First-principles data

We ran PBEsol on In2AlPAs2 (Cm) and found that its highest zone-center phonon frequency of the computed cell is 406.9 cm⁻¹. We ran PET-OMAD-S (machine-learned potential) on LaScGa2 (Fm-3m) and found that its Voigt–Reuss–Hill shear modulus is 24.82 GPa, its E_VRH is 66.36 GPa, its stiffness matrix element C11 is 81.56 GPa, its stiffness matrix element C12 is 60.83 GPa, its stiffness matrix element C44 is 43.94 GPa and its Poisson's ratio (Voigt–Reuss–Hill average) is 0.337. We ran HISS+SOC on Nb3CuAu2Zn6 (Cmmm) and found that its electronic DOS in a window of about ±0.4 eV centered on the Fermi energy is 0.302 states/eV per atom. We ran r2SCAN on Mn2PtNi9 (P-3m1) and found that its a is 5.061 angstrom, its c lattice constant is 6.206 angstrom, its crystal density is 10.05 g cm⁻³ and its average nearest-neighbor distance is 2.513 angstrom.